Calculations on delta-TaN [Fm-3m] with LDA yield a formation energy of -1.30 eV per atom. As measured, TaN (phase not stated) has a formation enthalpy of -59 kcal/mol (298 K). With MACE-MPA-0+D3(BJ) (machine-learned potential), we obtain for tetragonal Cd3 O5 Si1 [No. 129] (+1% biaxial strain parallel to (001)) an average volume per atom of 13.3 Å^3/atom. With WC, we obtain for trigonal Hf2 N6 Ta1 Zr3 [No. 156] (-4.5% biaxial strain parallel to (0001)) a density of states N(E) averaged over approximately EF ± 0.4 eV of 0.323 states/eV per atom. Calculations on rhombohedral Au4 Zn1 [No. 166] (+1.2% biaxial strain parallel to (0001)) with PBE yield an a of 2.964 Å, a lattice parameter c of 34.52 Å, a mass density of 16.18 g/cm^3, an average nearest-neighbor distance of 2.814 Å, a shortest Zn nearest-neighbour distance of 2.722 Å and a longest Zn bond length in the first coordination shell of 2.964 Å. With GW (G₀W₀@PBE), we obtain for trigonal Cd1 S2 Zn1 [No. 156] (+1.5% strain applied along the [1-100] axis) a theoretical band-gap energy of 2.21 eV. With WC, we obtain for rhombohedral Pb1 S3 Si1 [No. 161] (+1% strain applied along the [0001] axis) a theoretical minimum direct band gap of 1.356 eV. Calculations on monoclinic As4 Ga3 Mn1 Sr2 [No. 10] with PBE yield an a of 9.677 Å, a b-axis length of 4.124 Å, a lattice parameter c of 12.66 Å and a ∠(a, c) of the conventional cell of 94.60 deg. Calculations on tetragonal Ba3 Hf1 O9 Zr2 [No. 123] with r2SCAN yield an average volume per atom of 14.7 Å^3/atom.